DFT results

ordered NaLiSe0.5Te0.5 (space group #99); MN12-SX; theoretical bandgap 3.07 eV
TaSn2Pt2Te10 (space group #12); rev-vdW-DF2; theoretical bandgap 0.00 eV
ScSeTe (space group #2); QSGW; theoretical bandgap 1.17 eV
PuIr3B2 (space group #191); r2SCAN+SOC; theoretical bandgap 0.00 eV